Calculated properties

Compound & Space group & System & Functional & Result \\
\hline
RuAg2Sr2O6 & C2/m, monoclinic & - & DFT-r2SCAN & mean Bader basin volume (Ag) 27.4 Å³; mean Bader basin volume (Sr) 17.7 Å³; mean Bader basin volume (Ru) 9.5 Å³; mean Bader basin volume (O) 15.3 Å³ \\
AuTiZr2C & P4/mmm, tetragonal & - & DFT-r2SCAN & energy of formation -0.67 eV/atom \\
In4AuPdNa2 & Amm2, orthorhombic & - & DFT-r2SCAN & states at the Fermi level 0.36 per eV per atom \\
AlRuY & Pnma, orthorhombic & - & DFT-r2SCAN & field gradient Vzz (Y) 2.83 ×10²¹ V/m²; field gradient's asymmetry (Y) 0.69; field gradient Vzz (Ru) -5.40 ×10²¹ V/m²; field gradient's asymmetry (Ru) 0.38; quadrupole coupling size (Ru) 60.1 MHz; highest NQR line (Ru) 17.6 MHz \\
InNi3N & Pm-3m, cubic & - & DFT-r2SCAN & states at the Fermi level 0.30 per eV per atom \\
Ru2LaB2 & Fddd, orthorhombic & - & DFT-r2SCAN & bulk modulus 177 GPa \\
Ga5Co2 & P63/mmc, hexagonal & - & DFT-r2SCAN & states at the Fermi level per eV per atom of its element (Co 3d) 0.23; states at the Fermi level per eV per atom of its element (Ga 4s) 0.013; states at the Fermi level per eV per atom of its element (Ga 4p) 0.056 \\
SnAu2Ag9 & P4/mmm, tetragonal & - & DFT-r2SCAN & electrons per atom (filled shells, Ag 4d) 9.9; band centre from the Fermi level (filled shells, Ag 4d) -4.85 eV; electrons per atom (filled shells, Au 5d) 9.8; band centre from the Fermi level (filled shells, Au 5d) -4.32 eV; electrons per atom (filled shells, Sn 5s) 1.7; band centre from the Fermi level (filled shells, Sn 5s) -7.48 eV \\
YBr2Cl & C2/m, monoclinic & - & r²SCAN+rVV10 & mean electron mass 1.50 m_e \\
Zn2LaSr2 & P4/mbm, tetragonal & - & DFT-r2SCAN & absorption of a small sphere in water (400 to 700 nm) 31 μm²/μm³; absorption of a small sphere in water (700 to 1350 nm) 6.8 μm²/μm³ \\
GaAu2Cu8 & P-1, triclinic & - & DFT-r2SCAN & computed band gap 0.00 eV \\
IrNi3Co6 & P21/m, monoclinic & Ir-193 Mossbauer data & DFT-r2SCAN & isomer shift against Ir metal (Ir) 1.03 mm/s \\
Zn8La3 & Immm, orthorhombic & - & DFT-r2SCAN & states at the Fermi level 0.76 per eV per atom \\
Ni5SbAs & P4/mmm, tetragonal & - & DFT-r2SCAN & magnetisation 0.060 T; spin polarisation at Fermi level -5 % \\
Bi4NbO8Br & Pbcn & - & DFT-r2SCAN & quadrupole coupling size (Br) 29.0 MHz; highest NQR line (Br) 14.7 MHz \\
TiMn4Pt15 & P4/mmm & - & DFT-r2SCAN & field gradient Vzz (Ti) -0.39 ×10²¹ V/m²; field gradient's asymmetry (Ti) 0.00; quadrupole coupling size (Ti) 2.31 MHz; highest NQR line (Ti) 0.495 MHz \\